Calculated properties

Calculations on the reaction Cl* + Hf(NMe2)4 → NMe2* + HfCl(NMe2)3 (Hf(NMe2)4 = tetrakis(dimethylamido)hafnium) on chlorinated monoclinic HfO2(-111) slab with a terminal Cl density of 2.3 nm⁻² and a bridging Cl density of 6.9 nm⁻² (1.31 nm² supercell) with optB88-vdW//r2SCAN+rVV10 (remark: not checked against measurements; includes the strain of a crowded layer) yield an energy change of reaction from isolated reactants to adsorbed products of -0.90 eV, an overall energy change of reaction from isolated reactants to isolated products of -0.11 eV and an E_des of the gaseous product of 0.79 eV.
With r2SCAN+rVV10, we obtain for the reaction Ru(EtCp)2 → C14H17Ru* + H* (by C-H scission; Ru(EtCp)2 = bis(ethylcyclopentadienyl)ruthenium) at a full inhibitor layer of phenol (bound by phenol → C6H5O* + ½ H2; 2.5 per nm²) on clean (0001) facet of Ru (1.57 nm² supercell) (remark: the inhibitors move aside, over an unknown barrier) a Bader net atomic charge of the reacting C at the saddle point of -0.20 e and a Bader net atomic charge of the reacting H at the saddle point of -0.05 e.
Calculations on MoF6 adsorbed on a full inhibitor layer of butanal (bound by butanal → C4H7O* + ½ H2; 4.0 per nm²), less one molecule per cell, on clean (110) facet of W (supercell area 1.48 nm², p_gas = 10 Pa) with transition-state theory on r2SCAN+rVV10 (remark: not checked against measurements; with estimated vibrations) yield a log10 of the equilibrium fractional coverage of the molecular (non-dissociated) precursor state at 400 °C, ignoring its reactions of 0.0.
Calculations on (cyclopentadienyl)tris(dimethylamido)hafnium adsorbed on hydroxylated α-cristobalite SiO2(101) (4.9 single silanols/nm²) (1.63 nm² supercell) with ωB97M-V//r2SCAN+rVV10 (remark: not checked against measurements) yield a molecular E_ads, negative for exothermic adsorption of -1.13 eV.
With optB88-vdW//r2SCAN+rVV10, we obtain for the reaction Ru(tmm)(CO)3 → Ru(CO)3* + tmm* (Ru(tmm)(CO)3 = tricarbonyl(trimethylenemethane)ruthenium) at a full inhibitor layer of p-toluidine (bound by toluidine → C7H8N* + ½ H2; 4.0 per nm²) on clean (111) facet of Cu (1.48 nm² supercell) (remark: not checked against measurements; a surface atom is drawn up, over an unknown barrier; from a constrained structure, not a true saddle; its electronic state is in doubt) a transition-state energy referenced to the reactants at infinite separation of 3.12 eV, an activation energy from the adsorbed state of 3.68 eV and a ΔETS, inhibited minus uninhibited surface, each at its best site of 3.22 eV.
Calculations on MoO2Cl2 adsorbed on a full inhibitor layer of p-toluidine (bound by toluidine → C7H8N* + ½ H2; 5.6 per nm²), less one molecule per cell, on TiN(100) (clean surface) (1.78 nm² supercell) with r2SCAN+rVV10 (remark: not checked against measurements; it binds more strongly between the inhibitors) yield a molecular E_ads, negative for exothermic adsorption of -0.58 eV.